Simulation summary

We ran rev-vdW-DF2 on ScNiC₂ (P4/nmm) and found that its density of states N(E) averaged over approximately EF ± 0.2 eV is 0.426 states/eV per atom.

When Hf2Mn3Ga (R-3m) is calculated with PBEsol, the ΔHf is -0.34 eV per atom.

When ScAl₅As₅Se (P1) is calculated with r2SCAN+SOC, the density of states N(E) averaged over approximately EF ± 0.4 eV is 0.160 states/eV per atom.

We ran HSE12 on Dy2RePt3Si4 (P-4m2) and found that its net spin moment is 1.01 μB/atom.